formula & space group & theory & remark & net magnetic moment μ [Bohr magnetons per atom] \\
\hline
Ge5Te6 & R-3m & HSE06 hybrid DFT & - & 0.0 \\
BiPrSe2 & R-3m, rhombohedral & r²SCAN+rVV10 & 4f moments left out & 0.0 \\
MgCr4S8 & F-43m & r2SCAN meta-GGA & - & 0.8 \\
Ni2AgSeO6 & P1, triclinic & r²SCAN+U & the magnetic order is undecided & 0.1 \\
Heusler InCu2Ce & - & r2SCAN meta-GGA & the magnetic order is undecided & 0.2 \\
Al2Na2Te3S & P1, triclinic & r²SCAN+rVV10 & - & 0.0 \\
NbHf3N4 & R-3m, rhombohedral & r2SCAN meta-GGA & - & 0.0 \\
MnMoN2 & Pbcm & r2SCAN meta-GGA & - & 0.0 \\
PtRb2Cl2F4 & I4/mmm, tetragonal & optB86b-vdW & - & 0.0 \\
InScF6 & R-3, rhombohedral & r2SCAN meta-GGA & - & 0.0 \\
stannite Ag2CdGeSe4 & I-42m & r2SCAN meta-GGA & - & 0.0 \\
V3N2 & P31m, trigonal & r2SCAN meta-GGA & - & 0.0 \\
Ni3La2Ge & P-6m2, hexagonal & r2SCAN meta-GGA & the magnetic order is undecided & 0.1 \\
Al4BaO7 & C2/c, monoclinic & r2SCAN meta-GGA & - & 0.0 \\
Ga2HgSe2 & R-3m, rhombohedral & rev-vdW-DF2 & - & 0.0 \\
InBa2Na2 & I4/mmm, tetragonal & r2SCAN meta-GGA & - & 0.0 \\